Task: estimate the ωB97X-D3(BJ) result for the gas-phase complex formed between In(CH3)3 and (CH3)2NNH2 before protolysis releases CH4 and leaves In(CH3N(CH3)NH)(CH3)2 (in the singlet electronic state).
Answer: r_H–C (bond formed during the reaction) 2.60 Å and Mayer bond order of the H–C bond formed in the reaction 0.03

Q: What does ωB97X-D3(BJ) give for the transition state of the gas-phase protolysis Rh(EtCp)(chd) + CH3OH → Rh(CH3O)(chd) + EtCpH (singlet path; EtCpH: 1-ethylcyclopentadiene, chd: 1,3-cyclohexadiene)?
A: The bond-forming H···C distance is 1.24 Å and the Mayer bond order of the incipient H···C bond is 0.65.

Task: estimate the ωB97X-D3(BJ) result for the product complex of the gas-phase protolysis Ir(cod)Cp + HI → Ir(cod)I + CpH (singlet; cod: 1,5-cyclooctadiene).
Answer: r_H–C (bond formed during the reaction) 1.09 Å and Mayer bond order of the H–C bond formed in the reaction 0.95

Task: estimate the ωB97X-D3(BJ) result for the product complex of the gas-phase protolysis ScCp3 + CH3OH → Sc(CH3O)Cp2 + CpH (in the singlet electronic state).
Answer: r_H–C (bond formed during the reaction) 1.11 Å and Mayer bond order of the H–C bond formed in the reaction 0.90

Task: estimate the ωB97X-D3(BJ) result for the transition state of the gas-phase protolysis SiCl(CH3)2(N(CH3)2) + HCl → SiCl2(CH3)(N(CH3)2) + CH4 (on the singlet surface).
Answer: bond-forming H···C distance 1.22 Å and Mayer bond order of the incipient H···C bond 0.56

Task: estimate the ωB97X-D3(BJ) result for the gas-phase protonolysis TS for InH(CH3)2 + H2 → InH2(CH3) + CH4 (on the singlet surface).
Answer: bond-forming H···C distance 1.52 Å and Mayer bond order of the incipient H···C bond 0.34